DFT results

Formula & System & Method & Remark & Result \\
\hline
O vacancy with added S near the amorphous SiO₂/amorphous InGaZnO₄ interface (model 2) & distance from interface 2 into the amorphous InGaZnO₄: 1.3 Å & HISS & one site in one model; shallow levels aren't counted; the passivant doesn't stay bonded at the defect; includes a wider rearrangement of the stack; a more oxidized form may be more stable; its depth differs with its charge & stable charge with the Fermi level at the VBM of amorphous InGaZnO4 6 e \\
V_O with 2 added F near the a-HfO₂/a-InGaZnO₄ interface & distance from interface 2 into the amorphous InGaZnO₄: 2.0 Å & TASK & one site in one model; shallow levels aren't counted; the defect moves or rebonds away from this site & stable charge with the Fermi level at the VBM of amorphous InGaZnO4 2 e; stable charge with the Fermi level at the CBM of amorphous InGaZnO4 0.00 e \\
N-decorated O vacancy near the interface of amorphous Al₂O₃ on amorphous InGaZnO₄ & distance from interface 2 into the amorphous InGaZnO₄: 6.6 Å & HISS & one site in one model; shallow levels aren't counted; the defect moves or rebonds away from this site; includes a wider rearrangement of the stack; a more oxidized form may be more stable & stable charge with the Fermi level at the VBM of amorphous InGaZnO4 5 e; stable charge with the Fermi level at the CBM of amorphous InGaZnO4 -1 e \\